Mn3Ge [Fm-3m] was studied in r²SCAN+rVV10 (remark: doubtful: the cells may be in different spin or electronic states, so their differences needn't come from the stated change), where its density of states within about 0.4 eV of the Fermi level equals 0.842 states/eV per atom, its spin polarisation near the Fermi level equals -46.06 % and its largest spin moment on one atom equals 3.575 μB. When Mn3Ge (D0_19, P63/mmc) is measured, the ordered moment is 2.4 μB (for Mn, 77 K, composition Mn3.4Ge).
Ti$_{2}$Zr$_{4}$HfN$_{7}$ [R3m, #160] was studied in GGA-PBEsol, where its density of states within about 0.4 eV of the Fermi level equals 0.347 states/eV per atom.
Within LAK, Ru$_{3}$V$_{2}$ [I4/mmm, #139] is found to have a density of states within about 0.4 eV of the Fermi level of 0.754 states/eV per atom.
Hg substituting for Ga (4-fold site) in La2Pd4Ga3Si [C222] (1 in 9) was studied in GGA-PBEsol, where its density of states within about 0.4 eV of the Fermi level equals 0.573 states/eV per atom.
Within GGA-PBEsol, CuFe$_{3}$Sb$_{12}$ [R$\bar{3}$, #148] is found to have a density of states within about 0.4 eV of the Fermi level of 0.655 states/eV per atom, a spin polarisation near the Fermi level of -21.85 % and a largest spin moment on one atom of 0.305 μB.
Within HSE, a neutral Al-on-Zn antisite (next to 3 Al and 6 Mg) in MgZnAl [P31m] (27-atom cell) is found to have a density of states within about 0.4 eV of the Fermi level of 0.259 states/eV per atom.
S substituting for N (next to 6 Ti) in Ti5Hf2C2N5 [P-1] (1 in 10) was studied in HSE, where its density of states within about 0.4 eV of the Fermi level equals 0.255 states/eV per atom.
Within MGGAC, SnTi$_{2}$ZrSe$_{8}$ [C2/m, #12] is found to have a density of states within about 0.4 eV of the Fermi level of 0.136 states/eV per atom.